DFT results

SnWTa2Se8 (P3m1, no. 156) by vdW-DF3-opt2 => DOS near E_F (about ±0.4 eV) 0.514 states/eV per atom
Bi2InSc6S3 (C2/m, no. 12), in the Sc6InGa2S3 lattice by LDA => DOS near E_F (about ±0.4 eV) 0.594 states/eV per atom